DFT results

FeTaS4 (P-6m2) (at 0.5 GPa) was studied in GGA-PBEsol, where its density of states within about 0.2 eV of the Fermi level equals 0.645 states/eV per atom, its spin polarisation near the Fermi level equals -17.24 % and its largest spin moment on one atom equals 1.637 μB.

Within GGA-PBE, 1T-titanium diselenide (P-3m1, No. 164) is found to have a density of states within about 0.2 eV of the Fermi level of 0.291 states/eV per atom and a mean Fermi velocity of 3.465 10⁵ m/s.

Pt6 Sn1 Zn1 (P4/mmm, No. 123) (ε_[001] = -1.2%, uniaxial) was studied in GGA-PBE, where its density of states within about 0.2 eV of the Fermi level equals 0.732 states/eV per atom, its energy relative to the unstrained cell equals 1.139 meV/atom and its uniaxial stress, positive in tension equals -1.752 GPa.

Within GGA-PBEsol, CdCoSe2 (R3m) is found to have a density of states within about 0.2 eV of the Fermi level of 0.666 states/eV per atom, a mean Fermi velocity of 2.670 10⁵ m/s, a spin polarisation near the Fermi level of -26.83 % and a largest spin moment on one atom of 1.582 μB.

Within GGA-PBEsol, L12 TiCo3 (Pm-3m, No. 221) (at 16 GPa) (remark: doubtful) is found to have a density of states within about 0.2 eV of the Fermi level of 1.196 states/eV per atom, a spin polarisation near the Fermi level of -14.22 % and a largest spin moment on one atom of 0.123 μB.

C1 Fe1 Ge1 Mn2 (P4/mmm, No. 123) (same cell size and shape as FeMn2CSn) was studied in GGA-PBE, where its density of states within about 0.2 eV of the Fermi level equals 0.902 states/eV per atom, its spin polarisation near the Fermi level equals -9.30 % and its largest spin moment on one atom equals 1.440 μB.

Within GGA-PBEsol, ordered Ta0.5Nb0.5Co3 (P-6m2, No. 187) (remark: doubtful: the k-mesh, or the interpolation on it, may be too coarse) is found to have a density of states within about 0.2 eV of the Fermi level of 0.936 states/eV per atom.

Within PW91, As2 Co1 Ni1 (P-3m1, No. 164) (ε_[11-20] = -0.8%, uniaxial) is found to have a density of states within about 0.2 eV of the Fermi level of 0.674 states/eV per atom and a mean Fermi velocity of 4.357 10⁵ m/s.

Within r²SCAN, ordered Zr0.5Ti0.5Si (Pmn2_1, No. 31) ([010] axis strained by -4.5%, remaining dimensions unchanged) (remark: doubtful: the average over energy may be far from the value at the Fermi level itself, and can even change the other way) is found to have a density of states within about 0.2 eV of the Fermi level of 0.259 states/eV per atom.

TcO3 (Pm-3m) was studied in r²SCAN+SOC (remark: doubtful), where its density of states within about 0.2 eV of the Fermi level equals 0.242 states/eV per atom.

Co1 Zn1 (P-6m2, No. 187) (biaxially strained by +2.25% in the (0001) plane, cell otherwise fixed) was studied in GGA-PBEsol, where its density of states within about 0.2 eV of the Fermi level equals 1.161 states/eV per atom, its mean Fermi velocity equals 2.516 10⁵ m/s, its spin polarisation near the Fermi level equals -64.65 %, its largest spin moment on one atom equals 1.350 μB, its energy relative to the unstrained cell equals 12.34 meV/atom and its mean in-plane stress, positive in tension equals 7.666 GPa.

trizinc diantimonide (Pn-3m, No. 224) (at 1.5 GPa) was studied in GGA-PBEsol (remark: doubtful), where its density of states within about 0.2 eV of the Fermi level equals 0.241 states/eV per atom.

An isolated sheet of S3 Si1 Zn1 was studied in GGA-PBE, where its density of states within about 0.2 eV of the Fermi level equals 0.226 states/eV per atom.

C1 N3 Ta1 W3 (P3m1, No. 156) was studied in LDA, where its density of states within about 0.2 eV of the Fermi level equals 0.380 states/eV per atom.

Within rev-vdW-DF2, C3 Pb2 Si3 Sn2 (R3m, No. 160) (same cell size and shape as Ge2Si3C3Sn2) is found to have a density of states within about 0.2 eV of the Fermi level of 0.226 states/eV per atom.

Within GGA-PBE, Nb1 O6 Pb1 Ti2 (P4/mmm, No. 123) (remark: doubtful) is found to have a density of states within about 0.2 eV of the Fermi level of 0.456 states/eV per atom, a spin polarisation near the Fermi level of 63.53 % and a largest spin moment on one atom of 1.570 μB.

Co1 Hf2 Ni1 Si2 (R3m, No. 160) (ε_[0001] = +0.5%, uniaxial) was studied in revTPSS, where its density of states within about 0.2 eV of the Fermi level equals 1.045 states/eV per atom, its spin polarisation near the Fermi level equals -35.66 % and its largest spin moment on one atom equals 0.472 μB.

Within LDA, an isolated sheet of Hf1 S2 Ta1 Te2 (-0.5% in-plane biaxial strain) is found to have a density of states within about 0.2 eV of the Fermi level of 0.525 states/eV per atom, an energy relative to the unstrained cell of 0.559 meV/atom and a mean in-plane stress, positive in tension of -0.401 N/m.

Within GGA-PBE, Co5 Ru3 (Pmm2, No. 25) ((010) biaxial strain, ε = +1.5%) is found to have a density of states within about 0.2 eV of the Fermi level of 1.530 states/eV per atom.

Zr3BiN (Cmcm) was studied in optB88-vdW, where its density of states within about 0.2 eV of the Fermi level equals 0.648 states/eV per atom.

hcp copper (P6_3/mmc, No. 194) ((0001) biaxial strain, ε = +0.8%) was studied in r²SCAN+rVV10, where its density of states within about 0.2 eV of the Fermi level equals 0.304 states/eV per atom, its mean Fermi velocity equals 10.48 10⁵ m/s, its energy relative to the unstrained cell equals 1.079 meV/atom and its mean in-plane stress, positive in tension equals 2.580 GPa.

Au1 Pd1 Sn8 (C222, No. 21) (biaxially strained by +2% in the (001) plane, cell otherwise fixed) was studied in GGA-PBEsol (remark: doubtful: the k-mesh, or the interpolation on it, may be too coarse), where its density of states within about 0.2 eV of the Fermi level equals 0.423 states/eV per atom.

Within revPBE, Ge1 Pt2 (P6_3/mmc, No. 194) (at 3 GPa) is found to have a density of states within about 0.2 eV of the Fermi level of 0.554 states/eV per atom.

Within r²SCAN, beta-AuCd is found to have a density of states within about 0.2 eV of the Fermi level of 0.241 states/eV per atom and a mean Fermi velocity of 15.94 10⁵ m/s.

Within revPBE, TiW2 (Cmmm) (-0.75% biaxial strain in the (001) plane) is found to have a density of states within about 0.2 eV of the Fermi level of 0.965 states/eV per atom, an energy relative to the unstrained cell of 1.860 meV/atom and a mean in-plane stress, positive in tension of -2.520 GPa.

K2PbBrF6 (Fm-3m) was studied in GGA-PBEsol, where its density of states within about 0.2 eV of the Fermi level equals 0.794 states/eV per atom.

In experiments on TiN (Fm-3m), the shear modulus is 173 GPa (Brillouin scattering), the Young's modulus is 440 GPa, the C11 is 625 GPa (cubic) and the C12 is 171 GPa (cubic). Within GGA-PBEsol, δ-titanium nitride is found to have a density of states within about 0.2 eV of the Fermi level of 0.401 states/eV per atom, a mean Fermi velocity of 7.365 10⁵ m/s, a shear modulus (Hill average) of 201.7 GPa, a Young's modulus (Hill average) of 494.9 GPa, an elastic constant C11 of 644.0 GPa and an elastic constant C12 of 131.1 GPa.

Within PW91, Fe2 Ni1 Ru1 (R-3m, No. 166) is found to have a density of states within about 0.2 eV of the Fermi level of 1.167 states/eV per atom, a mean Fermi velocity of 2.937 10⁵ m/s, a spin polarisation near the Fermi level of -20.79 % and a largest spin moment on one atom of 2.181 μB.

Al2 Ta1 Ti1 (Pmmm, No. 47) (at 3 GPa) was studied in WC, where its density of states within about 0.2 eV of the Fermi level equals 0.638 states/eV per atom and its mean Fermi velocity equals 4.166 10⁵ m/s.

Within LDA, Al3 Co2 Cu1 Ru2 (P2/m, No. 10) ((001) biaxial strain, ε = +3%) is found to have a density of states within about 0.2 eV of the Fermi level of 1.065 states/eV per atom.

Pb5 Si2 Sn1 (P3m1, No. 156) was studied in GGA-PBE, where its density of states within about 0.2 eV of the Fermi level equals 0.273 states/eV per atom, its shear modulus (Hill average) equals 13.29 GPa, its Young's modulus (Hill average) equals 34.90 GPa, its elastic constant C11 equals 49.18 GPa, its elastic constant C12 equals 22.50 GPa and its elastic constant C13 equals 19.42 GPa.

C1 Si3 (P3m1, No. 156) ((0001) biaxial strain, ε = +0.5%) was studied in GFN1-xTB (tight binding), where its density of states within about 0.2 eV of the Fermi level equals 0.124 states/eV per atom, its energy relative to the unstrained cell equals 0.475 meV/atom and its mean in-plane stress, positive in tension equals 1.071 GPa.